First-principles data

DFT (r2SCAN) predicts that LuScCu$_{2}$O$_{2}$SeS in Imm2 (remark: doubtful: the cell and its end members may not have kept one structure) has an alloy formation enthalpy from the P4mm parent compounds LuScCu$_{2}$O$_{2}$Se$_{2}$ and LuScCu$_{2}$O$_{2}$S$_{2}$ of 4.925 meV/atom.